Calculated properties

When NaGaSe2 (No. 122) is calculated with mTASK, the electron effective mass m* is 0.59 m_e. When Ca2Al2Se5 (No. 46) is calculated with r2SCAN+D4, the electron effective mass m* is 0.41 m_e. When Ga2AlAsSb2 (No. 44) is calculated with TASK (remark: doubtful), the electron effective mass m* is 0.24 m_e. We ran GAM on SrCu2Se2 (No. 164) and found that its electron effective mass m* is 0.10 m_e. We ran hybrid DFT (HSE06) on Sr2H2BrI (P4mm) and found that its electron effective mass m* is 0.49 m_e. We ran DFT (r2SCAN) on CsNa2BiBr6 (No. 146) (remark: doubtful) and found that its electron effective mass m* is 1.16 m_e. We ran DFT (r2SCAN) on MgBeGe2As4 (I-4) and found that its electron effective mass m* is 0.21 m_e. When CsKNa2C4 (No. 25) is calculated with DFT (r2SCAN), the electron effective mass m* is 0.98 m_e. When I3F (Cmc21) is calculated with rVV10, the electron effective mass m* is 0.31 m_e. When GaAl2PAs2 (No. 119) is calculated with SCAN, the electron effective mass m* is 0.34 m_e. When HgTl2PbCl4 (No. 12) is calculated with hybrid DFT (HSE06), the electron effective mass m* is 0.41 m_e. We ran DFT (r2SCAN) on SrCa2PbTe3Se (No. 6) (remark: doubtful) and found that its electron effective mass m* is 0.30 m_e. When Rb3La3S3Te2Se (No. 8) is calculated with DFT (r2SCAN) (remark: doubtful), the electron effective mass m* is 0.68 m_e. When MgZn3STeSe2 (No. 25) is calculated with DFT (PBEsol), the electron effective mass m* is 0.12 m_e. When CaMg5P4 (No. 164) is calculated with hybrid DFT (HSE06), the electron effective mass m* is 0.39 m_e. When Pb4SnSTe4 (R3m) is calculated with hybrid DFT (HSE06), the electron effective mass m* is 0.14 m_e. When SrAgI2Br (No. 5) is calculated with hybrid DFT (HSE06), the electron effective mass m* is 0.28 m_e. We ran rev-vdW-DF2 on Sn2Ge4SeTe5 (No. 156) and found that its electron effective mass m* is 0.27 m_e. We ran DFT-LDA on CdPbSe2 (Pmc21) and found that its electron effective mass m* is 0.43 m_e. When KAuO2 (potassium aurate) (No. 12) is calculated with DFT (r2SCAN), the electron effective mass m* is 0.90 m_e. When Na2LiNb3O6 (No. 8) is calculated with DFT (r2SCAN) (remark: doubtful), the electron effective mass m* is 1.31 m_e. When RbZnAs (No. 187) is calculated with DFT (PBEsol) (remark: doubtful: the gap is so narrow that the bands may be inverted), the electron effective mass m* is 0.04 m_e. When Pb6SSe5 (C2/m) is calculated with SCAN+rVV10 (remark: doubtful), the electron effective mass m* is 0.14 m_e. We ran DFT (r2SCAN) on Cu2GeSSe2 (No. 36) and found that its electron effective mass m* is 0.07 m_e. We ran DFT (PBEsol) on CuAlBr4 (copper(I) tetrabromoaluminate) (No. 82) and found that its electron effective mass m* is 0.33 m_e. When LiCd2GaTe4 (I-42m) is calculated with optB88-vdW, the electron effective mass m* is 0.12 m_e. We ran r2SCAN+D3(BJ) on Lu2IClBr4 (No. 1) (remark: doubtful) and found that its electron effective mass m* is 0.93 m_e. We ran DFT (PBEsol) on PbSi5C6 (P-4m2) (remark: doubtful: two programs disagree under PBEsol) and found that its electron effective mass m* is 0.33 m_e. We ran rev-vdW-DF2 on GeBi2STe3 (No. 160) and found that its electron effective mass m* is 0.20 m_e. When LiAgZnBr4 (No. 82) is calculated with TM, the electron effective mass m* is 0.33 m_e. We ran DFT (PBEsol) on LiTl4Br3I2 (No. 12) and found that its electron effective mass m* is 0.47 m_e. We ran DFT (PBEsol) on Sr2ZrO3F2 (No. 129) and found that its electron effective mass m* is 0.52 m_e.